[PET-MAD-S 1.6 (machine-learned potential)] Ba2Cu2HfS5 [C2/m]: formation energy = -1.71 eV/atom
[PET-OMat-S+D3(BJ) (machine-learned potential)] CH3Cl [Cmc21]: volume = 12.0 Å³/atom